First-principles data

N_O point defect close to the interface of amorphous HfO₂ on amorphous InGaZn₄O₇, 2.7 Å into the a-InGaZn₄O₇ from interface 1 by HISS (remark: one site in one model; a metastable level in HSE06; the glass itself may hold the carrier; includes a wider rearrangement of the stack; an unsure charge correction; its depth differs with its charge; the same calculation in HSE06 missed its lab check) → thermodynamic transition level ε(+4/+3) relative to the valence band maximum of amorphous InGaZn₄O₇ 3.00 eV
O vacancy with added S near the amorphous Al₂O₃/amorphous InGaZn₄O₇ interface, 0.1 Å into the a-Al₂O₃ from interface 1 by HISS (remark: one site in one model; the defect moves or rebonds away from this site; its depth differs with its charge; the same calculation in HSE06 missed its lab check) → thermodynamic transition level ε(+6/+2) relative to the valence band maximum of amorphous InGaZn₄O₇ 1.42 eV